Sr5Te2S3 (space group R-3m), compare: mixture by LDA => V_LDA 29.08 Å³ per atom, E_f (LDA) -2.041 eV/atom